Computed values

With optB86b-vdW on r2SCAN geometries, we obtain for interstitial Be in Ta in P42/mnm (remark: not checked against measurements) a solution energy of Be relative to bulk Be of 1.41 eV.
With PBEsol on r2SCAN geometries, we obtain for Rh replacing Nb (Rh_{Nb}) in niobium trialuminide in I4/mmm, no. 139 (rich limits from the elemental reference phases or the onset of spontaneous vacancy formation, neglecting secondary compound phases) (remark: not checked against measurements) a dissolution energy of Rh from bulk Rh (Nb-rich) of 0.14 eV and a dissolution energy of Rh from bulk Rh (Al-rich) of -1.56 eV.